compound, case, theory, remark, nuclear quadrupole coupling constant of ⁴⁵Sc [MHz], η
alpha-quartz silica, "Sc_Si, charge +1, spin 1, about C1 symmetry, nucleus: Sc with 5 O at 1.85 to 2.32 Å, part of the defect, 3.27 Å from the atom with the most spin", HSE06, "not checked against measurements; a lower, rearranged state exists", 37.1, 0.68